First-principles data

c-BN(110) deposited on orthorhombic Rh2O3(100), lattice match 2 by r²SCAN+rVV10 with HSE06 band edges => VBM of the film relative to the substrate -0.645 eV, CBM of the film relative to the substrate 2.58 eV
trigonal SrSb2O6(11-20) deposited on trigonal SrGeTeO6(11-20) by r²SCAN+rVV10 with HSE06 band edges => VBM of the film relative to the substrate 0.102 eV, CBM of the film relative to the substrate -0.290 eV
Fd-3m MgAl2O4(110) on R3m BaTiO3(11-20) by r²SCAN+rVV10 with HSE06 band edges => VBM of the film relative to the substrate -0.493 eV, CBM of the film relative to the substrate 3.11 eV
cubic SrTe(100) deposited on trigonal SiO2(10-11), lattice match 2 by r²SCAN+rVV10 with HSE06 band edges => VBM of the film relative to the substrate 3.95 eV, CBM of the film relative to the substrate -1.72 eV